Simulation summary

A surface Co atom (bonded to 9 Co, and to I of the adsorbate; level with the adsorbate-free surface's top heavy atom; one of 7 alike) beside intact adsorbed HfI4 on bare Co(0001) surface (coverage = 1.19/nm2) was studied in RPBE ΔSCF on r2SCAN+rVV10 geometries (remark: its lab check passed, but had no case like this; its calibration, in a metal, may not carry over; about the mean of a spin-split line), where its Co 2p3/2 core-level binding energy (CLBE, Fermi-level reference, aligned to one measured peak) equals 778.07 eV.